Computed values

Compound & Symmetry & System & Functional & Result \\
\hline
FeNi3Zn2 & P4/mmm & - & r²SCAN & reflectance at 450 nm 54 %; reflectance at 550 nm 59 %; reflectance at 633 nm 63 %; reflectance at 650 nm 64 % \\
Y3Ga3Ge2 & No. 63 & - & r²SCAN & unscreened free-carrier plasma energy ħω_p 3.00 eV; smallest eigenvalue of the unscreened plasma frequency tensor 2.92 eV; lowest-energy plasmon 14.63 eV; absorptance averaged over the solar spectrum in the opaque limit 46 %; luminous transmittance of a 10 nm thick film 23 %; hyperbolic bandwidth 0.00 eV \\
Sr2SnSi & No. 38 & - & r²SCAN & electronic DOS at the Fermi energy 0.32 per eV per atom \\
double perovskite Sr2ScNbO6 & No. 14 & - & r²SCAN & Sc 3d electron count per atom (filled states) 1.2; Sc 3d-band center vs. VBM (occupied states) -2.34 eV; Nb 4d electron count per atom (filled states) 2.5; Nb 4d-band center vs. VBM (occupied states) -3.34 eV; O 2p electron count per atom (filled states) 5.1; O 2p-band center vs. VBM (occupied states) -1.74 eV \\
CsCr(CO3)2 & R-3 & - & r²SCAN+U & formation energy per atom -1.9 eV per atom \\
Li2Fe(PO4)2 & No. 2 & - & r²SCAN+U & net magnetization 0.0 Bohr magnetons per atom \\
La2Rh8As & Amm2 & - & r²SCAN & ε2 at 0.5 eV excluding the intraband (Drude) term 123; ε2 at 0.75 eV excluding the intraband (Drude) term 73; ε2 at 1 eV excluding the intraband (Drude) term 54; ε2 at 1.25 eV excluding the intraband (Drude) term 38; ε2 at 1.5 eV excluding the intraband (Drude) term 33; ε2 at 2 eV excluding the intraband (Drude) term 22 \\
Ca3EuN2I2 & Pm & 151Eu Mössbauer spectrum & r²SCAN & isomer shift (IS) at the Eu site relative to EuF3 -8.7 mm/s; Eu quadrupole coupling constant 8.32 mm/s; zz component of the Eu electric-field-gradient tensor in its principal axis system 6.62 ×10²¹ V/m²; EFG asymmetry parameter η at the Eu site 0.15 \\
Sr3Cd8Ge4 & No. 139 & - & r²SCAN & NN Ge–Ge separation 2.51 Å; shortest Cd–Ge bond length 2.65 Å; shortest Sr–Ge bond length 3.41 Å \\
Ca2MgIr2In3 & No. 8 & - & r²SCAN & shortest Mg–Ir bond length 2.72 Å; shortest Ir–In bond length 2.74 Å; shortest Ca–Ir bond length 2.97 Å \\
SrFe4Si6 & No. 121 & - & r²SCAN & electronic DOS at the Fermi energy 0.070 per eV per atom \\
VFe2Pd5 & No. 55 & - & r²SCAN & net magnetization 0.51 T; spin polarization of the density of states at the Fermi level -51 % \\
C7H15ClN2O4 & No. 1 & - & r²SCAN+rVV10 & elastic stiffness C11 26.1 GPa; elastic stiffness C12 12.5 GPa; elastic stiffness C13 14.0 GPa; elastic stiffness C22 25.3 GPa; elastic stiffness C23 14.1 GPa; elastic stiffness C33 25.9 GPa \\
Nb4ZnC2Sb & No. 187 & - & r²SCAN & N(EF) including spin-orbit coupling 0.41 per eV per atom \\
ScHfZnGa & F-43m & - & r²SCAN & formation energy per atom -0.4 eV per atom \\
HgZnSe2 & No. 122 & - & HSE & theoretical energy gap 1.0 eV \\